Calculated properties

Task: estimate the harmonic transition-state theory on r2SCAN+rVV10//rev-vdW-DF2 result for the reaction Ru(PhEt)(chd)* + O* → Ru(cyclo[CH2CHCHCHCHCH])(PhEt)* + OH* on Ru(10-15) precovered with 5.9 O per nm² (1.69 nm² cell, PhEt: ethylbenzene, chd: 1,3-cyclohexadiene) (remark: the same calculation in rev-vdW-DF2 missed its lab check on clean surfaces' barriers; a bond is so stretched that an adsorbate may be little more than its pieces; the layer rearranges into a higher form than its reference, and a lower one may exist; the barrier may be far too high, as the path may not begin at the reactant's lowest pose; the search may have missed a lower arrangement of the layer; a lower path, on which other bonds change too, may exist; only an estimate, as no saddle converged; may be too fast, as any rise to the separated fragments isn't counted).
Answer: log10 of the forward rate constant in s⁻¹ (200 °C, per site at unit coverages) -0.8, log10 of the forward rate constant in s⁻¹ (300 °C, per site at unit coverages) 1.8 and log10 of the forward rate constant in s⁻¹ (400 °C, per site at unit coverages) 3.6

Task: estimate the harmonic transition-state theory on rev-vdW-DF2 result for dissociation of adsorbed cyclo[C(O)CHCHCHCHCH] into cyclo[CCHCHCHCHCH]* and O* on Rh(100) (remark: this method missed its lab check on barriers).
Answer: log10 of the forward rate constant in s⁻¹ (200 °C) -3.3, log10 of the forward rate constant in s⁻¹ (300 °C) -0.4, log10 of the forward rate constant in s⁻¹ (400 °C) 1.5 and log10 of the backward rate constant in s⁻¹ (300 °C, per site at unit coverages) 4.6